Computed values

1. TaSi2 (space group P6_222, no. 180), interstitial Mn diffusion: RPBE on r2SCAN geometries magnetic moment of Mn at the transition state 0.92 μB
2. Cu (space group Fm-3m, no. 225), manganese impurity atom on the (100) facet, Mn atom adsorbed at the step, Mn–Mn spacing 7.6 Å along it, steps running along [011] between 11.4 Å terraces on non-reconstructed vicinal (9 -1 1): RPBE on rescaled PBEsol geometries Mn site moment, m(Mn) 4.2 μB
3. TiC (space group Fm-3m, no. 225), Mn diffusion by exchange with a vacancy, substitutional on the C site, paired with V_C: RPBE on r2SCAN geometries μ(Mn) in the lowest-energy state 1.69 μB
4. Au (space group Fm-3m, no. 225), manganese replacing gold at the intrinsic stacking fault on the (111) plane: r2SCAN local magnetic moment on Mn in the site adjacent to the fault plane 4.35 μB, m_Mn away from the fault (bulk-like site) 4.33 μB
5. TaC (space group Fm-3m, no. 225), interstitial Mn diffusion: PBEsol on r2SCAN geometries μ(Mn) in the lowest-energy state 0.42 μB
6. Ru (space group P63/mmc), Mn on Ru's site at the I1 stacking fault on (0001): r2SCAN local magnetic moment on Mn in the site adjacent to the fault plane 3.28 μB, m_Mn away from the fault (bulk-like site) 3.08 μB
7. Ta2N (space group P-31m, no. 162), Mn diffusion by exchange with a vacancy, substitutional on the Ta site, paired with V_Ta: optB86b-vdW on r2SCAN geometries μ(Mn) in the lowest-energy state 2.58 μB
8. Co (space group Fm-3m), Mn-Mn pair (Mn on Co's site), 108-site supercell, 2.60 Å apart, on lattice sites 2.48 Å apart, sharing 4 host neighbours, parallel moments: r2SCAN Mn site moment, m(Mn) 3.45 μB
9. GaAs (space group F-43m), Mn on Ga's site at the intrinsic stacking fault on (111), charge -1: r2SCAN (VASP) local magnetic moment on Mn in the site adjacent to the fault plane 4.23 μB, m_Mn away from the fault (bulk-like site) 4.22 μB
10. NiAl (space group Pm-3m, no. 221), Mn diffusion by exchange with a vacancy, substitutional on the Ni site, paired with V_Ni: RPBE on r2SCAN geometries magnetic moment of Mn at the transition state 2.50 μB
11. WC (space group P-6m2, no. 187), Mn diffusion by exchange with a vacancy, substitutional on the W site, paired with V_W: RPBE on r2SCAN geometries μ(Mn) in the lowest-energy state 1.04 μB
12. Al (space group Fm-3m, no. 225), Mn–Mn solute pair (both atoms on Al lattice sites), 108-site supercell, 2.86 Å apart, on lattice sites 2.82 Å apart, sharing 4 host neighbours, parallel moments: r2SCAN Mn site moment, m(Mn) 3.26 μB
13. Ti2N (space group P4_2/mnm, no. 136), Mn substitutional on Ti: r2SCAN Mn site moment, m(Mn) 3.08 μB, defect relaxation volume -2.0 Å³, minimum Mn-N distance 2.02 angstrom
14. Mo (space group Im-3m, no. 229), manganese impurity atom on the (110) facet, surface: vicinal (5 4 -1) (no reconstruction), step-edge direction: [1-11], terrace width: 11.5 Å, coverage: 1 Mn per 8.1 Å of step, Mn site: terrace adatom: r2SCAN+rVV10 on rescaled PBEsol geometries (remark: relaxed with another moment than this method's) Mn site moment, m(Mn) 4.0 μB
15. Al3Sc (space group Pm-3m, no. 221), Mn diffusion by exchange with a vacancy, substitutional on the Al site, paired with V_Al: RPBE on r2SCAN geometries magnetic moment of Mn at the transition state 3.37 μB
16. InN (space group P6_3mc, no. 186), Mn_In at the (0001) I1 stacking fault, in the q = -1 charge state: r2SCAN (remark: the charge may not stay on the guest) local magnetic moment on Mn in the site adjacent to the fault plane 4.17 μB, m_Mn away from the fault (bulk-like site) 4.18 μB